compound; space group; case; method; remark; result
CH3OH* → CH3* + OH* on CO-precovered Rh(111) (6.0 CO/nm²); -; 1.01 nm² of surface per periodic cell; harmonic transition-state theory on RPBE//rev-vdW-DF2; -; "log10 k_fwd (s⁻¹) at 200 °C -5.4; log10 k_fwd (s⁻¹) at 300 °C -2.3; log10 k_fwd (s⁻¹) at 400 °C -0.1; log10 of the reverse rate coefficient in s⁻¹ per surface site at 300 °C, for unit coverages of the reacting species 0.4; log10 of the reactive sticking coefficient at 300 °C, neglecting site blocking by the layer -17.7"
monoclinic HfO2(-111) with hydroxyl coverages of 2.3 OH/nm² (terminal) and 2.3 OH/nm² (bridging); -; reaction O-H* + Hf(NEtMe)4 → O-Hf(NEtMe)3* + HNEtMe (first ligand exchange), cell cross-section 1.31 nm² parallel to the surface; r2SCAN+rVV10; not checked against measurements; "adsorption energy before reaction (negative if bound) -2.64 eV; reaction energy from separated reactants to separated products -3.30 eV; E(separated products, best site found) − E(separated reactants) -3.36 eV; reaction energy to the adsorbed product state, referenced to the separated reactants, before desorption -3.24 eV"
atomic H adsorbed on hydroxylated bixbyite Y2O3(111), with 3.1 bridging OH per nm²; -; coverage of 0.52 × 10¹⁴ cm⁻²; r2SCAN+rVV10; not checked against measurements; "adsorption energy, defined as E(adsorbate/surface) − E(surface) − E(free adsorbate) -1.52 eV; E(adsorbate/surface) − E(surface) − ½E(H2) 0.82 eV"
gaseous CCl; -; -; ωB97M-V//PBE0-D3(BJ); -; multiplicity of the most stable spin state 2
beta-Si3N4; -; N-site C next to N-site O (C_N–O_N), charge state 0, N site with 3 Si neighbours at 1.73–1.74 Å and N site with 3 Si neighbours at 1.73 Å; DFT (r2SCAN); -; "average partial charge from Bader analysis of 3 nitrogen atoms 3.6 Å away from the defect center -2.31 e; Bader charge of one N atom 3.7 Å from the defect center -2.31 e; average partial charge from Bader analysis of 2 nitrogen atoms 4.0 Å away from the defect center -2.31 e; Bader charge of one N atom 4.1 Å from the defect center -2.32 e"
pristine α-Al2O3(0001); -; "surface O atom (bonded to 5 Al; 2.2 Å below the adsorbate-free surface's top heavy atom; one of 2 alike) beside reacted AlHMe2 (split into CH3Al (on O), H (on Al) and CH3 (on Al)), coverage 0.73 × 10¹⁴ cm⁻²"; HSE06 ΔSCF on r2SCAN+rVV10 geometries; "its lab check passed, but had no case like this; other products may be lower"; "O 1s XPS binding energy referred to the vacuum level of the surface before adsorption and calibrated to a single measured peak 535.62 eV; O 1s binding energy shift relative to the substrate peak 0.38 eV"
cubic Si; Fd-3m; C substituting for Si at an undissociated 60° dislocation, Burgers vector 1/2⟨110⟩, line along ⟨110⟩, glide plane (111), core structure: glide set, with a 5/7 ring and its core atoms paired along the line, one defect per 15.4 Å of line; DFT (r2SCAN); -; "distance between C and its closest neighboring atom at the core, charge 0 1.93 Å; Löwdin charge on C at the dislocation core in charge state 0 -0.83 e; distance of the lowest-energy site from the dislocation core centre, charge state 0 2.9 Å; excess Voronoi volume, in the undecorated dislocation core, of the lowest-energy site for defect charge 0 -7.7 %"
ZnO; -; Ag_i diffusion, path: the lowest for long-range travel within one plane, charge +1; DFT (r2SCAN); not checked against measurements; migration barrier 0.44 eV
monoclinic As2Se3; C2/m; Se-site Br (Br_Se), 4i Wyckoff site, 3 As neighbours, mean distance 2.62 Å; hybrid DFT (HSE06); -; "dNN(Br–As) at q = +1 2.68 Å; off-center displacement of Br (charge state +1) 0.06 Å; dNN(Br–As) at q = -1 2.55 Å; off-center displacement of Br (charge state -1) 0.45 Å"
amorphous SiO2 surface bearing 4.1 OH groups per nm²; -; reaction O-H* + Ru(PhEt)(Et-chd) → O-Ru(PhEt)(Et-chd·H)* (Ru(PhEt)(Et-chd) = (1-ethyl-1,4-cyclohexadiene)(ethylbenzene)ruthenium), 1.45 nm² surface unit cell, gas-phase pressure of 10 Pa; transition-state theory on ωB97M-V//r2SCAN+rVV10; "r2SCAN+rVV10 missed its lab check on sticking probabilities; a higher saddle may lie on the way; a lower path may exist; an approximate top, which may be no true saddle; one patch of a glass that a learned potential made; the adsorbed and transition states count from slightly different forms of the surface; the product can fall back, so it assumes a further step that takes 1 s; the slab has a lower form"; "log10 of the net rate per site in s⁻¹ at 150 °C, ignoring competing reactions 0.3; log10 of the net rate per site in s⁻¹ at 250 °C, ignoring competing reactions -2.7; log10 of the net rate per site in s⁻¹ at 350 °C, ignoring competing reactions -4.9; log10 of the net rate per site in s⁻¹ at 450 °C, ignoring competing reactions -6.5"
orthorhombic Hf0.5Zr0.5O2 between TiN(111) electrodes with 5.6 more O per nm²; -; "Zr atom (bonded to 6 O at 2.06 to 2.38 Å; 2.1 Å from the defect's centre; 2.8 Å into the orthorhombic Hf0.5Zr0.5O2 from the electrode's outer plane that the polarization points away from) at an O vacancy (3.8 Å into the orthorhombic Hf0.5Zr0.5O2 from the electrode's outer plane that the polarization points away from) in a stack"; LAK ΔSCF on r2SCAN geometries; "atoms' shifts narrowly missed their lab check; one small model of the interface; the oxide has a head-to-head domain wall; without the defect, a final state screened by an electron from the metal, up to 1 eV under the poorly screened one; a final state screened by an electron from the metal, up to 1 eV under the poorly screened one"; XPS binding-energy shift of Zr 3d from the same atom's defect-free value -0.47 eV
C54 TiSi2; -; Ti-site Ag next to a Ti-site vacancy (Ag_Ti–V_Ti), ground-state configuration along the migration path; DFT (PBEsol); "a rival form or path lies close; not checked against measurements"; "lowest eigenvalue of the elastic dipole tensor (positive for lattice expansion) -5.4 eV; intermediate eigenvalue of the elastic dipole tensor (positive for lattice expansion) 1.2 eV; largest principal value of the elastic dipole tensor (positive for lattice expansion) 4.0 eV"
reaction Mo(EtCp)2* → Mo(cyclo[C(CHCH3)CHCHCHCH])(EtCp)* + H* on Mo(110); -; -; rev-vdW-DF2; this method puts whole depositions too far uphill; energy change of the surface reaction, each species adsorbed on its own -0.56 eV
m-ZrO2(-111) surface hydroxylated with 4.5 bridge-bonded OH per nm²; -; "reaction O-H* + O-Hf(C5H5)(NMe2)2* → (O)2Hf(C5H5)(NMe2)* + HNMe2 (later ligand exchange; following O-H* + HfCp(NMe2)3 → O-Hf(C5H5)(NMe2)2* + HNMe2; the grafted Hf is bonded to two O of the surface), cell cross-section 1.33 nm² parallel to the surface"; transition-state theory on rev-vdW-DF2//r2SCAN+rVV10; r2SCAN+rVV10 missed its lab check on barriers; "log10 of the rate constant in s⁻¹ at 100 °C 8.3; log10 of the rate constant in s⁻¹ at 200 °C 9.1; log10 of the rate constant in s⁻¹ at 300 °C 9.6; log10 of the rate constant in s⁻¹ at 400 °C 10.0"
InGaZnO4 (amorphous); -; "Zn atom (bonded to 5 O; 3.35 Å from the defect) at interstitial H (charge -1; as a hydroxyl; nearest metals Ga at 2.5 Å, Ga at 2.5 Å, Ga at 2.8 Å, Ga at 2.9 Å and In at 3.0 Å)"; HSE06 on r2SCAN geometries; "such values missed their lab check; a learned potential made the glass; metals trap two of the electrons, and in HSE06 such forms are almost never as stable as charge +1; includes a lasting rearrangement of the glass"; C_Q(⁶⁷Zn) -12.7 MHz
Sc-doped polar orthorhombic (Pca2_1) HfO2 with Sc on 6.25% of cation sites, compensating vacancies on 1.56% and uncompensated vacancies on 1.56% of the O sites; -; 0 GPa, one Hf30Sc2O62 quasirandom supercell, spatially uniform +P to −P switching, cross-plane oxygen motion through Pbcm; r2SCAN+rVV10; -; "V/N_cation at the transition state 32.22 Å³; theoretical VBM–CBM gap (at the transition state) 1.41 eV"
cubic Dy2O3; -; Dy-site Mo (Mo_Dy), substitutional site 8a, coordination number 6 with O ligands, mean bond length at the site 2.28 Å; r2SCAN with HSE06 band edges; "less sure for a partly filled d or f shell; the host's gap may be too narrow"; "transition level ε(3+/2+) measured from the VBM 2.08 eV; transition level ε(3+/2+) measured down from the CBM 3.37 eV; transition level ε(2+/+) measured from the VBM 2.77 eV; transition level ε(2+/+) measured down from the CBM 2.68 eV; transition level ε(+/0) measured from the VBM 3.29 eV; donor ionization energy (+/0) 2.16 eV"
AlH(CH3)2 on the Al/Ni-terminated (110) surface of NiAl; -; -; RPBE//rev-vdW-DF2; the same calculation in rev-vdW-DF2 missed its lab check; "energy of adsorption (negative = exothermic) -1.06 eV; E_form (ref. Al(s), CH4(g), H2(g)) 0.75 eV"
aq. reaction yielding HBr + Si(SiH3)3(OP(O)(OH)2) from H3PO4 + SiBr(SiH3)3; -; undissociated solutes at 1 mol L⁻¹ in pure water, no explicit solvent molecules; r2SCAN-D4/SMD//B3LYP-D4; checked against only a few measurements; reaction Gibbs energy ΔrG at 25 °C 28.9 kJ mol⁻¹
one Cr atom on free-standing monolayer 1T-ZrS2 with two S vacancies, one in each face and as close as they can be; -; -; r2SCAN+rVV10; "this method missed its lab check; the empty opening is metastable"; "binding energy at the most stable site, relative to the free atom (positive = bound) 2.75 eV; saddle-point energy for passing through, measured from the free-atom limit -1.27 eV; most favourable site energy per Cr atom relative to bulk Cr 1.00 eV; formation energy of the pass-through transition state, referenced to bulk Cr 2.48 eV; ΔE at the most stable site, relative to an adatom on the defect-free sheet 0.02 eV; energy of the penetration transition state referenced to the adatom on the pristine sheet 1.50 eV"
monoclinic Ga2O3; -; O-site N next to an O-site vacancy (N_O–V_O), ground-state configuration along the migration path; hybrid DFT (HSE06); "a rival form or path lies close; not checked against measurements"; "lowest of the three principal elastic dipole components, charge +1, Fermi level pinned to the VBM (positive = lattice dilation) 2.0 eV; P2 (principal elastic dipole components ordered P1 ≤ P2 ≤ P3, positive = expansive), q = +1, EF = E_VBM 5.1 eV; highest principal component of the elastic dipole tensor, P_max (charge state +1, Fermi level at the valence band maximum, positive for expansion of the host) 7.2 eV"
In-Ga-Zn oxide (amorphous, 1:2:1 metal atomic ratio); -; "O atom (bonded to 3 Ga; to 2 Ga and 1 Zn without the defect; 2.80 Å from the defect) at interstitial H (charge -1; as H on metal; nearest metals Zn at 1.5 Å, Ga at 2.1 Å, In at 3.3 Å, Zn at 3.4 Å and Ga at 3.5 Å)"; HSE06 on r2SCAN geometries; "such values missed their lab check; a learned potential made the glass; usually not the lowest form at this charge; includes a lasting rearrangement of the glass"; electric quadrupole coupling constant C_Q of the O-17 nucleus 5.30 MHz
gaseous BeI2; -; name: beryllium diiodide; ωB97X-D3(BJ); -; "harmonic vibrational frequency of mode 1 of 4 (ascending order) 172 cm-1; harmonic vibrational frequency of mode 2 of 4 (ascending order) 176 cm-1; harmonic vibrational frequency of mode 3 of 4 (ascending order) 181 cm-1; harmonic vibrational frequency of mode 4 of 4 (ascending order) 905 cm-1"
gaseous AlH2(SiMe3)⁺; -; doublet, cation of: dihydrido(trimethylsilyl)aluminium; ωB97X-D3(BJ); -; "r(Al-H) (center to ligand) 1.563 Å; aluminum–silicon distance 2.544 Å; bond angle ∠(H–Al–H) 142 deg; minimum bond angle θ(H–Al–Si) 108 deg; largest H–Al–Si bond angle 110 deg"